V_O near the a-Al₂O₃/a-SiO₂ interface, 5.2 Å into the a-Al₂O₃ from interface 1 / TASK (remark: one site in one model; the same calculation in HSE06 missed its lab check) / (0/-2) charge transition level above the VBM of amorphous Al₂O₃: 4.58 eV